Within r2SCAN, monoclinic Na$_2$Sr$_3$I$_8$ (C2/m, no. 12) is found to have a volume of 45.2 Å³ per atom.
monoclinic ZnAuGaS$_3$ (Cm, no. 8) was studied in r²SCAN+rVV10, where its volume equals 20.3 Å³ per atom.